compound & space group & system & functional & average distance between the defect Si atom and 2 neighboring O atoms [Å] & average distance between the defect F atom and 2 neighboring Y atoms [Å] \\
\hline
cubic yttrium(III) oxide & Ia-3 & fluorine incorporated on the oxygen sublattice adjacent to silicon incorporated on the yttrium sublattice, charge state -1, C1 symmetry & RPBE at r2SCAN's lattice & 1.729 & 2.204 \\